- LaMgSn2 [I-42m]: r²SCAN+SOC (remark: The undoped crystal's own electrons and holes change the coefficient by 10 μV/K or more up to 10²¹ per cm³ at 300 K, up to 10²¹ at 600 K and up to 10²¹ at 900 K, and the second set's often at heavier doping and lower temperature too. Those values hang on the overlap, and on giving electrons and holes the same relaxation time. r2SCAN can close a real gap. HSE06 gives these bands no gap) thermoelectric power of the undoped crystal parallel to the a axis at room temperature 5 μV/K, thermoelectric power of the undoped crystal parallel to the a axis at 600 K 12 μV/K, thermoelectric power of the undoped crystal parallel to the a axis at 900 K 22 μV/K, c-axis Seebeck coefficient αc (undoped, T = 300 K) 0 μV/K, c-axis Seebeck coefficient αc (undoped, T = 600 K) -3 μV/K, c-axis Seebeck coefficient αc (undoped, T = 900 K) 0 μV/K
- SrCa2Sb2 [P-3m1], at 300 K: r²SCAN+rVV10 a-axis lattice thermal conductivity 2.9 W/m·K, b-axis lattice thermal conductivity 2.9 W/m·K, κ_lat (c axis) 3.4 W/m·K